Computed values

| Formula | Case | Functional | Remark | Result |
|---|---|---|---|---|
| Sb-substituted tetragonal MoSi2(112) (Si-terminated, one Si → Sb, site depth 4.4 Å) | - | RPBE on rescaled rev-vdW-DF2 geometries | the same calculation in rev-vdW-DF2 missed its lab check on pure metals | substitution energy (Sb taken from gaseous SbH3 minus 3/2 H2, Si returned to solid Si) 0.83 eV |
| Ni in place of one Si atom in the top plane of the Ni/Si-terminated NiSi(111) surface | nickel atom shifts off its nominal site on relaxing, crystal axes b < a < c | BEEF-vdW on rescaled rev-vdW-DF2 geometries | the same calculation in rev-vdW-DF2 missed its lab check on pure metals; a host atom moved far off its site | substitution energy (Ni taken from ferromagnetic solid Ni, Si returned to solid Si) 0.53 eV; segregation energy (from the like site 4.9 Å deep, negative if this site is favored) -0.73 eV |
| P_Ti in C49-TiSi2(021) (Si termination, site depth 1.0 Å) | axes a < c < b, P relaxes off the site | BEEF-vdW on rescaled rev-vdW-DF2 geometries | the same calculation in rev-vdW-DF2 missed its lab check on pure metals; the real surface would probably be partly covered by its own adatoms; metastable, as the impurity lies lower away from the site | substitution energy (P taken from gaseous PH3 minus 3/2 H2, Ti returned to solid Ti) 2.47 eV |
| substitutional S impurity at a lattice site 4.1 Å beneath the (111) surface of Cu | - | RPBE on rescaled rev-vdW-DF2 geometries | the same calculation in rev-vdW-DF2 missed its lab check on pure metals | substitution energy (S taken from gaseous H2S minus H2, Cu returned to solid Cu) 1.10 eV |
| one Co dopant at a first-layer Ru lattice site of the Ru(0001) slab | - | rev-vdW-DF2 | this method missed its lab check on pure metals | substitution energy (Co taken from ferromagnetic solid Co, Ru returned to solid Ru) 0.17 eV |
| Br in place of one Mo atom 2.1 Å below the Mo(110) surface | - | RPBE on rescaled rev-vdW-DF2 geometries | the same calculation in rev-vdW-DF2 missed its lab check on pure metals | substitution energy (Br taken from gaseous HBr minus ½ H2, Mo returned to solid Mo) 4.33 eV; segregation energy (from the like site 4.4 Å deep, negative if this site is favored) 0.24 eV |
| Sb substituting for one Ta atom at a depth of 4.0 Å in Al-terminated Al3Ta(110) | Sb displaced from the lattice site after relaxation | rev-vdW-DF2 | this method missed its lab check on pure metals | substitution energy (Sb taken from gaseous SbH3 minus 3/2 H2, Ta returned to solid Ta) 1.39 eV |